Calculated properties

PBE0-D3(BJ) run on gas-phase reaction GeMe3(SiMe3) → GeMe3 + SiMe3 finished: initial-state Ge-Si bond length for the ligand that is lost = 2.382 Å, Wiberg-Mayer bond order to the leaving group (total) = 0.90, relaxed force constant of the bond that breaks = 157 N/m, Σq_Bader over the atoms of the leaving ligand, reactant state = 0.18 e, ΔE_elec for dissociation into unrelaxed fragments = 313 kJ mol⁻¹